{"compound": "macedonite (lead titanium oxide)", "system": "chlorine interstitial defect", "method": "HSE06 hybrid DFT", "remark": "the guest may have taken a host atom's site", "nearest-neighbour distance dNN of Cl (neighbour: Ti), charge +1 [Å]": 2.43, "nearest-neighbour distance dNN of Cl (neighbour: Ti), charge -1 [Å]": 2.44}
{"compound": "anatase TiO2", "space_group": "I41/amd", "system": "Cl on O's site", "method": "DD-RSH-CAM", "nearest-neighbour distance dNN of Cl (neighbour: Ti), charge +1 [Å]": 2.32, "Cl dopant offset from the lattice site at q = +1 [Å]": 0.63, "nearest-neighbour distance dNN of Cl (neighbour: Ti), charge 0 [Å]": 2.30, "Cl dopant offset from the lattice site at q = 0 [Å]": 0.51}
{"compound": "ordered PbZr0.5Ti0.5O3", "space_group": "R3m, no. 160", "system": "chlorine interstitial defect", "method": "DD-RSH-CAM", "remark": "this charge state isn't settled", "nearest-neighbour distance dNN of Cl (neighbour: Ti), charge -1 [Å]": 2.44}